monoclinic HfO2, Ir in an interstitial position (Ir_i), charge 0, spin 1/2, about C1 symmetry, nucleus: Ir with 4 O at 2.07 to 2.47 Å and 4 Hf at 2.51 to 2.83 Å, part of the defect and with the most spin
functional: HSE06
remark: transition-metal guests' couplings missed their lab check; this charge is never the stable one; much of the isotropic part may be the PAW potential's error; the PAW potential made test molecules' isotropic parts too large; the orbital term is left out, and may be large; the isotropic part lacks core polarization; in a test radical the isotropic part was over 25% off the all-electron value
iridium-193 hyperfine tensor eigenvalue closest to zero: 174 MHz
intermediate-magnitude principal value of the ¹⁹³Ir hyperfine tensor: 215 MHz
principal ¹⁹³Ir hyperfine coupling constant (largest in magnitude): 223 MHz